DFT (PBEsol) run on Pb6STe2Se3 in C2/m finished: ΔH_mix relative to Pb6STe5 (C2/m) and Pb6SSe5 (C2/m) = 2.369 meV/atom